Calculated properties

MACE-MPA-0+D3(BJ) (machine-learned potential) gives ordered Cd0.5Hg0.5Se0.75S0.25 in C2, monoclinic a bulk elastic modulus of 46 GPa. hybrid DFT (HSE06) gives Cu2Ag2Al in I4/mmm a calculated band gap of 0.00 eV. DFT (r2SCAN) gives NP5Rb2 in Fmmm, orthorhombic (remark: doubtful) an ε_s of 7.7. DFT (PBEsol) gives Ba2BiNbO6 in C2/m, monoclinic (-0.8% uniaxial strain along [001]) an energy difference ΔE with respect to the unstrained lattice of 0.504 meV atom⁻¹ and a uniaxial stress σ (positive in tension) of -1.310 GPa. PET-MAD-S 1.6 (machine-learned potential) predicts that Li5Pd in P-62m has an elastic tensor component C44 of 12.74 GPa, a Poisson's ratio (Hill) of 0.314, a longitudinal wave velocity of the polycrystalline aggregate of 4.341 km s⁻¹, a shear sound speed (polycrystalline) of 2.261 km s⁻¹ and an elastic Debye temperature θ_D of 299.1 K. DFT (PBEsol) predicts that wurtzite cadmium(II) selenide in P6_3mc, hexagonal (+0.5% biaxial strain in the (10-10) plane) has an energy difference ΔE with respect to the unstrained lattice of 0.180 meV atom⁻¹ and a mean in-plane normal stress in the tension-positive convention of 0.346 GPa. PET-OMAD-S (machine-learned potential) predicts that Cs2Rb2BeAsP in R3m has a formation energy of -0.36 eV atom⁻¹. DFT (PBEsol) gives CuNiSr2 in Amm2, orthorhombic a formation energy of 0.00 eV atom⁻¹. PET-OMat-S (machine-learned potential) gives N4Ti3W in P3m1, trigonal (remark: without LO-TO splitting) a top zone-centre optical mode of 666 1/cm. hybrid DFT (HSE06) predicts that TiS2 (titanium(IV) sulfide) in P4_2/mnm, tetragonal (at 2 GPa) has a lowest zone-centre optic mode frequency (negative when imaginary) of -47.91 1/cm. PET-OMat-S (machine-learned potential) gives BaIn2Mg2Sc in P-3m1, trigonal (remark: without LO-TO splitting) a top zone-centre optical mode of 247 1/cm. r2SCAN+rVV10+SOC gives Ba2Ga4InMgZn2 in C222, orthorhombic (remark: doubtful) a DOS near E_F (about ±0.2 eV) of 0.395 states/eV per atom. PET-OMAD-S (machine-learned potential) gives IrPt3 in Pmmm, orthorhombic a formation energy of 0.04 eV atom⁻¹. DFT (r2SCAN) gives IrRh3 in P4/mmm an ab-plane ρ × λ of 3.834 10⁻¹⁶ Ω m² and a ρλ along the c-axis of 4.075 10⁻¹⁶ Ω m². DFT (r2SCAN) predicts that Cl4La4SeTe3 in Fmm2, orthorhombic has an electron effective mass m* of 1.34 m₀. vdW-DF-C09 predicts that F6NiSn in R-3, rhombohedral (-2% uniaxial strain along [0001]) (remark: doubtful: it relaxed to a cell whose proportions differ from the given one's by over 8%; without LO-TO splitting) has a top zone-centre optical mode of 544 1/cm.